crystal; case; method; remark; result
Si(100)-p(2×2) (clean, buckled dimers); "band of the antisymmetric C-H stretch of CH3 bonded to C (mixed with the antisymmetric C-H stretch of CH3 bonded to N; 8 modes per cell) at the reacting site after the step Hf(NEtMe)4 → Hf(NEtMe)3* + NEtMe*, supercell cross-section 1.2 nm²"; rev-vdW-DF2; the product may have lower forms; bond length averaged over the stretching bonds 1.102 angstrom
pristine β-Si3N4(0001); band of the symmetric C-H stretch of CH3 bonded to N (3 modes per cell) at the reacting site after the step Hf(NEtMe)4 → Hf(NEtMe)3* + NEtMe*, supercell cross-section 1.5 nm²; DFT (PBEsol); the product may have lower forms; bond length averaged over the stretching bonds 1.109 angstrom
α-cristobalite SiO2(101) surface with 4.9 single silanol groups per nm²; "band of the Si-O stretch of OH bonded to Si (mixed with the motion of the slab's own bonds; bend of OH bonded to Si; one mode per cell) at the reacting site before the step O-HfCl3* + N2H4 → O-HfCl2(NHNH2)* + HCl (earlier: HfCl4 binds at O-H and loses Cl as HCl), supercell cross-section 1.6 nm²"; r²SCAN+rVV10; -; "bond length averaged over the stretching bonds 1.619 angstrom; longitudinal interatomic force constant (Cartesian IFC) of the bond 27.7 eV/Å²; fraction of the band's vibrational character from the assigned motion 47 %"
H/Ge(100)-(2×1) at 1 ML coverage (one H on each dimerized Ge); "band of the C-H stretch of CH3 bonded to N (the lower in wavenumber of 2 such; 2 modes per cell) at the reacting site after the step Ge-H* + SiMe3(NMe2) → Ge-NMe2* + SiHMe3, supercell cross-section 1.3 nm²"; rev-vdW-DF2; the product may have lower forms; bond length averaged over the stretching bonds 1.113 angstrom